Calculated properties

amorphous In-Ga-Zn oxide (In:Ga:Zn = 1:1:2), Zn atom (bonded to 4 O; 2.64 Å from the defect) at interstitial H (charge -1; as a hydroxyl; nearest metals Zn at 2.5 Å, In at 2.6 Å, Zn at 2.6 Å, Zn at 2.9 Å and Zn at 3.0 Å) | r2SCAN (remark: such values missed their lab check; a learned potential made the glass; it may ionize in a larger cell; metals trap two of the electrons, and in HSE06 such forms are almost never as stable as charge +1; includes a lasting rearrangement of the glass) | ⁶⁷Zn quadrupole coupling C_Q (eQV_zz/h): 28.2 MHz | asymmetry η_Q of the quadrupole coupling tensor: 0.28
amorphous Al2O3 with 7.2 OH per nm², reaction O-H* + GaCl3 → O-GaCl2* + HCl at a full inhibitor layer of (dimethylamino)trimethylsilane (bound by SiMe3(NMe2) + H* → SiC3H9* + C2H7N; 2.7 per nm²), 1.11 nm² cell, gas at 10 Pa | transition-state theory on r2SCAN+rVV10 (remark: not checked against measurements; one patch of a glass that a learned potential made; the slab has a lower form; with estimated vibrations) | Arrhenius activation energy E_a with the adsorbed state as initial state, T = 250 °C: 1.19 eV | log10 A (s⁻¹), reaction from the adsorbed state, 250 °C: 13.1 | log10 k_fwd (k_fwd in s⁻¹, adsorbed reactant) at 250 °C: 1.6 | common logarithm of the rate coefficient for the reverse process (per second) at 250 °C: 10.7 | log10 of the fraction of impinging molecules that react at 250 °C: -3.4
interstitial O in amorphous In-Ga-Zn-O with an In:Ga:Zn atomic ratio of 3:2:1, at a site where it rests at charge 0 as a peroxide ion, with O bonded to In at 2.35 Å, In at 2.38 Å, In at 2.44 Å, and O bonded to In at 2.13 Å, In at 2.17 Å, In at 2.43 Å | HISS (remark: a learned potential made the glass; not checked against measurements, and a related check on crystals missed; one site in one model) | charge-state transition level (2-/0) under the CBM: 1.55 eV | charge-state transition level (2-/0) referenced to the VBM: 1.80 eV
random zinc-blende Ga0.5Al0.5As alloy | r2SCAN | mean q_Bader(Al): 2.10 e | mean q_Bader(Ga): 0.78 e | mean q_Bader(As): -1.44 e
fluorinated rutile SnO2(110) surface with F coverage of 9.3 nm⁻², ligand transfer F* + SiCl4 → Cl* + SiFCl3, which hands Cl to a top Sn atom (originally bonded to 5 O and 1 F), A = 1.29 nm² per surface cell | HSE06-D3(BJ)//r2SCAN+rVV10 (remark: not checked against measurements; sensitive to the slab's thickness) | initial-state adsorption energy E_ads (negative values indicate binding): -0.53 eV | reaction energy from the separated reactants to the separated products: -0.81 eV | ΔE_rxn (separated reactants → adsorbed products, before desorption): -1.30 eV | desorption energy of the product molecule: 0.49 eV
gas-phase reaction SiCpF3 → SiCpF2 + F | PBE0-D3(BJ) | bond-breaking enthalpy at 298 K: 648.7 kJ mol⁻¹ | ΔrS(298 K, 1 bar): 149 J/(mol K)
clean TiN(100) surface, MoO2Cl2 adsorbed on a full inhibitor layer of hexamethyldisilazane (bound by SiMe3(NHSiMe3) → Si2C6H18N* + ½ H2; 1.7 per nm²), slab cell with a surface area of 1.78 nm² | transition-state theory on rev-vdW-DF2//r2SCAN+rVV10 (remark: not checked against measurements; its electronic state is in doubt; with estimated vibrations) | Arrhenius activation energy for molecular desorption (400 °C): 2.94 eV | log10 of the molecular desorption rate constant in s⁻¹ at 250 °C: -9.3 | log10 of the molecular desorption rate constant in s⁻¹ at 400 °C: -2.9 | log10 of the molecular desorption rate constant in s⁻¹ at 550 °C: 1.1
dissociation of adsorbed C2H2 into adsorbed CHC and H on O-precovered Mo(110) (10.7 O atoms per nm²), lateral cell area: 1.12 nm² | harmonic transition-state theory on RPBE//rev-vdW-DF2 (remark: the layer has a lower arrangement that the search missed; the layer rearranges into a higher form than its reference, and a lower one may exist) | base-10 logarithm of the forward reaction rate constant in s⁻¹ at 200 °C: -2.4 | base-10 logarithm of the forward reaction rate constant in s⁻¹ at 300 °C: 0.4 | base-10 logarithm of the forward reaction rate constant in s⁻¹ at 400 °C: 2.3
amorphous In-Ga-Zn oxide (In:Ga:Zn = 1:1:4), O atom (bonded to 3 In and 1 Zn; 2.80 Å from the defect) at interstitial H (charge +1; as a hydroxyl; nearest metals Ga at 2.5 Å, Zn at 2.5 Å, Zn at 2.6 Å, Zn at 2.7 Å and In at 2.8 Å) | r2SCAN (remark: not checked against measurements; a learned potential made the glass; without the cell's charged background, about 0.2 eV higher per unit of positive charge; with the core hole its sign may differ) | initial-state ΔBE(O 1s) vs. the O mean in the defect-free film: -0.07 eV | ΔE_B(O 1s, initial state) with respect to the same site in the defect-free cell: 0.06 eV
gas-phase reaction SiBrCl3 → SiCl3 + Br | ωB97M-V//PBE0-D3(BJ) | ΔH_298K of reaction: 379.0 kJ mol⁻¹
an isolated pair of neutral Al and Zn atoms, lowest electronic state found | scalar-relativistic r2SCAN | E(HOMO) at a distance of 0.5 Å: -6.61 eV | E(HOMO) at a distance of 0.6 Å: -6.54 eV | E(HOMO) at a distance of 0.7 Å: -5.71 eV | E(HOMO) at a distance of 0.8 Å: -5.66 eV | E(HOMO) at a distance of 0.9 Å: -5.71 eV | E(HOMO) at a distance of 1 Å: -5.79 eV
bare a-InGaZnO4 surface, surface In atom (bonded to 4 O, and to Cl of the adsorbate; 1.1 Å below the adsorbate-free surface's top heavy atom) beside intact adsorbed Si2Cl6, adsorbate coverage of 0.86 per nm² | PBEsol ΔSCF on r2SCAN+rVV10 geometries (remark: its lab check passed, but had no case like this; one small patch, and a learned potential made the glass; at best metastable, as a reacted form is lower) | In 3d5/2 binding energy shift relative to the substrate peak: 0.47 eV